{"compound": "O vacancy next to 2 substitutional N on 2 neighboring O sites, near the interface of amorphous HfO2 on amorphous In2O3", "system": "within non-crystalline In2O3, 2.4 Å from interface no. 1", "method": "r2SCAN", "remark": "one site in one model; one charge is only metastable; the defect moves or rebonds away from this site; a nearby site is lower; a lower state of another sort isn't counted; an unsure charge correction; the same calculation in HSE06 missed its lab check", "ε(+5/+4) − E_VBM, a-In2O3 [eV]": 4.18}